DFT results

With r2SCAN+U, we obtain for F₇PuZr (P2₁) a magnetic moment of 0.56 μB per atom.

With r2SCAN, we obtain for MgNiSn (Pnma) an electrons per atom (filled shells, Ni 3d) of 9.0, a band centre from the Fermi level (filled shells, Ni 3d) of -2.01 eV, an electrons per atom (filled shells, Sn 5s) of 1.6, a band centre from the Fermi level (filled shells, Sn 5s) of -7.90 eV, an electrons per atom (filled shells, Sn 5p) of 3.5 and a band centre from the Fermi level (filled shells, Sn 5p) of -3.10 eV.

Calculations on Sc5CuAl4 (P4/mmm) with r2SCAN yield an electrons per atom (filled shells, Sc 3d) of 1.9, a band centre from the Fermi level (filled shells, Sc 3d) of -1.77 eV, an electrons per atom (filled shells, Cu 3d) of 9.7, a band centre from the Fermi level (filled shells, Cu 3d) of -3.35 eV, an electrons per atom (filled shells, Al 3p) of 2.5 and a band centre from the Fermi level (filled shells, Al 3p) of -2.52 eV.

With r2SCAN, we obtain for Co₄FePt (P6/mmm) a formation energy of -0.06 eV per atom.

Calculations on MgO₇P₂Sn (P2₁/c) with r2SCAN + spin-orbit coupling yield a valence spin splitting of 0.00 meV, a valence spin splitting coefficient α of 0.00 eV Å, a conduction spin splitting of 0.00 meV and a conduction spin splitting coefficient α of 0.00 eV Å.

With r2SCAN, we obtain for AsNi₃Zn₂ (R3̄m) a mean Bader basin volume (Ni) of 11.9 Å³, a mean Bader basin volume (Zn) of 12.3 Å³ and a mean Bader basin volume (As) of 14.9 Å³.

With r2SCAN, we obtain for CuGa₂Ni₃ (P4/mmm) a unscreened plasma energy of free electrons of 5.99 eV, a least unscreened plasma energy over polarisations of 4.59 eV, a lowest plasmon of 15.74 eV, a plasmonic quality −ε1/ε2 at 633 nm of 0.46, a sunlight absorbed by an opaque piece of 37 % and a daylight through a 10 nm film of 34 %.

Calculations on YRu2Ge2 (I4/mmm) with r2SCAN yield an electrons per atom (filled shells, Ge 4p) of 2.8 and a band centre from the Fermi level (filled shells, Ge 4p) of -3.56 eV.

Calculations on Ag₆AuGe (Amm2) with r2SCAN yield an interband ε2 (0.5 eV) of 135, an interband ε2 (0.75 eV) of 91, an interband ε2 (1 eV) of 51, an interband ε2 (1.25 eV) of 36, an interband ε2 (1.5 eV) of 26 and an interband ε2 (2 eV) of 13.

Calculations on Ba₄Cu₆NiO₁₅Y₂ (Cm) with r2SCAN+U yield a bulk modulus of 124 GPa.

With r2SCAN, we obtain for RbLu(NH2)4 (C2/c) a calculated least direct gap of 3.03 eV.

Calculations on monoclinic Co₂Na₂O₆Te with HSE06 yield a calculated band gap of 3.00 eV.

Calculations on VO(SeO4) (C2/c) with r2SCAN yield a bulk over shear modulus of 1.37, a longitudinal sound speed of 6.14 km/s, a transverse sound speed of 3.74 km/s, a mean sound speed of 4.13 km/s, a Debye temperature of 531 K and a minimum lattice thermal conductivity of 1.4 W/(m K).

With r2SCAN, we obtain for Au₄Ga₂Sn (R3̄m) a colour CIELAB (L*) of 90, a colour CIELAB (a*) of 2, a colour CIELAB (b*) of -2 and a colour CIELAB (C*) of 2.

With HSE06, we obtain for MgNa₂S₄Te (Imma) a calculated band gap of 1.09 eV.

Calculations on Pd6PtGa2 (Fmmm) with r2SCAN (remark: metallic, and in good metals electrons carry most of the heat) yield a bulk over shear modulus of 4.45, a longitudinal sound speed of 4.36 km/s, a transverse sound speed of 1.81 km/s, a mean sound speed of 2.05 km/s, a Debye temperature of 248 K and a minimum lattice thermal conductivity of 0.74 W/(m K).

Calculations on N₂O₃Ti₃ (Cm) with HSE06 yield a calculated least direct gap of 3.06 eV and a calculated band gap with spin-orbit coupling of 2.98 eV.

With r2SCAN, we obtain for Au₂CaIn₂Mg₂ (R3̄m) a states at the Fermi level of 0.36 per eV per atom.

Calculations on Ni4SnAs3 (Imm2) with r2SCAN yield an electrons per atom (filled shells, Ni 3d) of 8.9, a band centre from the Fermi level (filled shells, Ni 3d) of -2.39 eV, an electrons per atom (filled shells, Sn 5s) of 1.5, a band centre from the Fermi level (filled shells, Sn 5s) of -7.83 eV, an electrons per atom (filled shells, Sn 5p) of 2.6 and a band centre from the Fermi level (filled shells, Sn 5p) of -3.96 eV.

Calculations on CoH₆K₂O₆ (R3̄) with r2SCAN+U yield a formation energy of -1.27 eV per atom.

Calculations on BiV2O6 (P-1) with r2SCAN+U yield an electrons per atom (filled shells, Bi 6s) of 1.8, a band centre from the valence band top (filled shells, Bi 6s) of -9.06 eV, an electrons per atom (filled shells, Bi 6p) of 1.1, a band centre from the valence band top (filled shells, Bi 6p) of -5.36 eV, an electrons per atom (filled shells, V 3d) of 2.9 and a band centre from the valence band top (filled shells, V 3d) of -4.53 eV.

With r2SCAN, we obtain for Al₄CoIr₂ (R3̄m) a formation energy of -0.79 eV per atom.

Calculations on Y8Si3AsTe4 (R-3m) with r2SCAN+rVV10 yield a permittivity at 633 nm (ε1) of 6.7 and a permittivity at 633 nm (ε2) of 11.

Calculations on C₃KN₅O₄ (P2₁/c) with r2SCAN yield a field gradient Vzz (K) of 1.53 ×10²¹ V/m², a field gradient's asymmetry (K) of 0.29, a quadrupole coupling size (K) of 2.23 MHz and a highest NQR line (K) of 1.13 MHz.

Calculations on SrSnOTe (Pbcm) with r2SCAN+rVV10 yield a field gradient Vzz (O) of 6.66 ×10²¹ V/m², a field gradient's asymmetry (O) of 0.32, a quadrupole coupling size (O) of 4.12 MHz, a highest NQR line (O) of 1.21 MHz, a field gradient Vzz (Te) of 25.9 ×10²¹ V/m² and a field gradient's asymmetry (Te) of 0.35.

With r2SCAN, we obtain for Mg₂SnTi (P4/mmm) an interband ε2 (3 eV) of 19 and an interband ε2 (5 eV) of 11.

Calculations on Cl₆Fe₂Pb (C2/c) with r2SCAN+U+rVV10 yield an energy above hull of 102 meV/atom, a density of 3.73 g/cm³ and a formation energy with spin-orbit coupling of -1.137 eV/atom.

Calculations on AlBrCl₃Cu (P1) with r2SCAN+rVV10 shifted to the HSE06 gap yield a refractive index at long wavelengths of 1.77, an electronic permittivity of 3.12, a refractive index at 589 nm of 1.79, a birefringence at long wavelengths of 0.029, a birefringence at 589 nm of 0.032 and a Abbe number of 42.

Calculations on Sr4Pt3Si (Pmm2) with r2SCAN yield a formation energy of -0.82 eV per atom.

Calculations on BaIn₅Ni₂ (Immm) with r2SCAN yield an interband ε2 (3 eV) of 15 and an interband ε2 (5 eV) of 6.4.

Calculations on NiMnTe (F-43m) with r2SCAN yield an absorption of a small sphere in water (400 to 700 nm) of 8.5 μm²/μm³ and an absorption of a small sphere in water (700 to 1350 nm) of 1.8 μm²/μm³.

With r2SCAN, we obtain for Er₃Ni₆Si₂ (Im3̄m) a states at the Fermi level per eV per atom of its element (Er 5d) of 0.18, a states at the Fermi level per eV per atom of its element (Ni 3d) of 0.25 and a states at the Fermi level per eV per atom of its element (Si 3p) of 0.26.